Crystal & Space group & System & Functional & Result \\
\hline
Na2Be3Al2F14 & P-1 & - & r2SCAN+rVV10 & frequency of the lowest-lying optic mode at the zone centre -51 cm⁻¹; highest zone-centre vibrational frequency including the LO shift 955 cm⁻¹ \\
BS2 & Cm & - & an independent-particle absorption spectrum (r2SCAN, shifted to HSE06's gap) & Δn at 589 nm 0.756; refractive index n (λ = 589 nm) 2.12; theoretical optical absorption edge minus bandgap 0.73 eV \\
SrHgO2 & R-3m & - & r2SCAN meta-GGA & formation energy per atom -1.85 eV atom⁻¹ \\
antifluorite Na2S & - & - & r2SCAN, quasi-harmonic to first order & mean linear thermal expansion coefficient at 300 K from r2SCAN 25.4 10⁻⁶/K; thermodynamic Gruneisen parameter γth at T = 300 K from the r2SCAN meta-GGA 1.34 \\
Ba2LuNbO6 & Fm-3m & - & r2SCAN meta-GGA & mass density 7.19 g/cc; energy above the lowest-energy combination of other phases -85 meV/atom; cohesion energy 6.60 eV atom⁻¹ \\
K2SnSiH6 & Pm & - & r2SCAN+rVV10 & magnetic moment 0.00 Bohr magnetons per atom \\
SrZnSiTe4 & I222 & - & r2SCAN+rVV10 & volume per atom 32.1 Å^3/atom \\
MoAs2Te2 & P3m1 & - & r2SCAN+rVV10 & magnetic moment 0.00 Bohr magnetons per atom \\
Ca2MgPd2 & Immm & - & r2SCAN meta-GGA & mass density 4.65 g/cc; energy above the lowest-energy combination of other phases -12 meV/atom; cohesion energy 3.47 eV atom⁻¹; DOS at the Fermi level 0.41 per eV per atom \\
Sc2H3 & P-4m2 & - & DFT (PBEsol) & mass density 2.94 g/cc; DOS at the Fermi level 0.32 per eV per atom \\
Mg2RuGe & P6_3/mmc & - & r2SCAN meta-GGA & average interband ε2 from 800 to 2500 nm 17.7; mean absorption cross section per unit volume of a small sphere in water at wavelengths from 700 to 1350 nm 7.0 μm² per μm³; mean absorption cross section per unit volume of a small sphere in water at wavelengths from 400 to 700 nm 21.8 μm² per μm³ \\
PdThN & P4/nmm & - & r2SCAN+rVV10 & mass density 10.02 g/cc; energy above the lowest-energy combination of other phases 117 meV/atom; cohesion energy 6.52 eV atom⁻¹; DOS at the Fermi level 0.21 per eV per atom \\
Ba2TeBr2 & P-3m1 & element: Ba & PET-MAD, harmonic (on a structure that the potential relaxed and DFT didn't) & minimum optical mode frequency at Γ from a machine-learning force field (MLFF, imaginary modes negative) 55 cm⁻¹; maximum phonon frequency at Γ from a machine-learned interatomic potential (no NAC) 115 cm⁻¹; lowest cell-doubling zone-boundary phonon frequency (MLIP, imaginary modes shown as negative) 32 cm⁻¹; most negative phonon frequency (MLIP, 0 if no imaginary modes) 0 cm⁻¹; highest phonon frequency from a machine-learned interatomic potential 142 cm⁻¹; mean phonon frequency ⟨ω⟩ (MLIP) 83 cm⁻¹ \\
Zn2Sn2SbP3 & Pmm2 & - & G₀W₀@r2SCAN (with r2SCAN's spin-orbit coupling added) & theoretical lowest direct G₀W₀ quasiparticle gap including SOC 0.54 eV; theoretical Eg,dir − Eg (G0W0+SOC) 0.13 eV \\
Yb2BeSi2O7 & P-42_1m & - & r2SCAN meta-GGA & direction-averaged CLTE at 300 K (full QHA with r2SCAN) 8.2 10⁻⁶/K; fraction of the positive contribution to thermal expansion canceled by modes with negative Grüneisen parameters at 300 K (r2SCAN) 0.0 % \\
Li2NiGa & F-43m & - & phonons alone in r2SCAN, at 300 K & electronic mean free path ℓ at T = 300 K calculated with r²SCAN 9.9 nm \\